Computed values

Q: What does phonons at Γ and the response to a field (r²SCAN) give for CdAlON [Pmc2₁]?
A: The static permittivity, as AMSET was given it is 9.8 and the polar phonon's effective energy is 57 meV.

Task: estimate the r2SCAN result for Mg3AlSbO7 [I4mm].
Answer: calculated least direct gap 3.09 eV

Q: What does r2SCAN give for LaSiTe₃ [P2₁/c]?
A: The volume is 33 Å³/atom.

Q: What does r²SCAN, harmonic give for Cu₂CdGeTeSe₃ [Cm]?
A: The top of the phonon spectrum by r2SCAN is 263 cm⁻¹, the lowest phonon among the waves that double the cell (negative if imaginary) by r2SCAN is 40 cm⁻¹, the ratio of the lowest phonon gap's upper edge to its lower (1 if there is no gap) by r2SCAN is 1.2, the root-mean-square displacement of Cu along one axis at 0 K by r2SCAN is 0.0544 Å, the mean frequency of Cu's vibrations by r2SCAN is 117 cm⁻¹ and the mean force constant of Cu by r2SCAN is 61 N/m.

Q: What does Ziman's formula (on r²SCAN's electron-phonon coupling, with PBEsol's spin-orbit correction) give for Ta₂Nb₂C₃ [C2/m]?
A: The rise of the phonon-limited resistivity with temperature at 300 K is 0.427 % per K.

Q: What does r2SCAN give for YNi₅ [P6/mmm]?
A: The density is 7.99 g/cm³, the energy above competing phases is -29 meV/atom, the cohesive energy is 4.86 eV/atom and the states at Fermi level is 0.72 per eV per atom.
Experimentally, it has a density of 7.76 g/cm³ (CaCu5 type, X-ray density from lattice constants).

Q: What does GW (G0W0@r²SCAN) give for CdIn₂GeN₄ [I4̄2m] (start: r²SCAN)?
A: The calculated band gap is 1.0 eV.

Q: What does Ziman's formula (on r²SCAN's electron-phonon coupling, with PBEsol's spin-orbit correction) give for Cu3HfTe4 [P-43m]?
A: The rise of the phonon-limited resistivity with temperature at 300 K in r2SCAN, with any correction for spin-orbit coupling is 0.348 % per K.

Q: What does r2SCAN give for BeO [Fm3̄m]?
A: The density is 3.50 g/cm³, the energy above competing phases is 504 meV/atom and the cohesive energy is 5.79 eV/atom.
Experimentally, BeO (P63mc) has a density of 3.01 g/cm³ (theoretical density) and a cohesive energy of 1172 kJ/mol (heats of formation).

Task: estimate the the Bethe-Salpeter equation (on r²SCAN's bands, from G0W0's gap) result for Pr₄O₄(PO₄)Cl [Pmn2₁] (remark: 4f levels left out).
Answer: calculated photon energy of the first bright exciton (counted from G0W0's gap) 6.24 eV

Task: estimate the r²SCAN+rVV10 result for SrCd2ZnSe4 [I-4].
Answer: shear modulus 8 GPa and Young's modulus 22 GPa

Task: estimate the HSE06 result for NdAlGe [I4₁md] (remark: 4f levels left out).
Answer: calculated band gap 0.0 eV